Simulation summary

[DFT-r2SCAN] tetragonal NbRhIr2 (space group P4/mmm, No. 123), (100) surface plane, outermost layer NbIr, subsurface RhIr: work function Φ = 4.95 eV
[DFT-r2SCAN] antiperovskite Ni3InN, (111) surface plane, outermost layer Ni3In, subsurface N: work function Φ = 4.89 eV